r2SCAN run on hexagonal ScFe6Sn6(0001) surface [P6/mmm] (remark: on (0001), next to Fe, at a higher saddle than the lowest, with the bond at 1.27 Å) finished: DFT-r2SCAN transition-state energy for bond cleavage in CO2 = 0.89 eV
r2SCAN run on tetragonal Cu8Si(301) surface [I4/mmm] (remark: on (301), C next to Cu, O to Si, at a higher saddle than the lowest, with the bond at 1.23 Å) finished: DFT-r2SCAN transition-state energy for bond cleavage in CO2 = 1.08 eV
r2SCAN run on tetragonal Pd4Cu3Si(100) surface [I4/mmm] (remark: on (100), nearest to Pd and Si, at a higher saddle than the lowest, with the bond at 1.22 Å) finished: DFT-r2SCAN transition-state energy for bond cleavage in CO2 = 0.68 eV
r2SCAN run on zincblende GaSb(110) surface (remark: on (110), next to Ga, at a higher saddle than the lowest, with the bond at 1.30 Å) finished: DFT-r2SCAN transition-state energy for bond cleavage in CO2 = 1.95 eV
r2SCAN run on Ag2Zn2Al [C2/c], (20-1) surface (remark: on (20−1), nearest to Al, at a higher saddle than the lowest, with the bond at 1.22 Å) finished: DFT-r2SCAN transition-state energy for bond cleavage in CO2 = 0.47 eV